First-principles data

DFT (r2SCAN) gives an extra N atom in amorphous Ta4N (mean over cells, at the highest saddle of the easiest endless path) (remark: a learned potential made the glass) a N–host nearest-neighbor distance of 1.99 angstrom and a number of nearest neighbors of N of 4.7.

DFT (r2SCAN) gives an added nitrogen atom in amorphous Ru80P20 (mean of all supercells, at the rate-limiting saddle of the lowest-barrier percolating path) (remark: a learned potential made the glass) a N–host nearest-neighbor distance of 1.89 angstrom and a number of nearest neighbors of N of 4.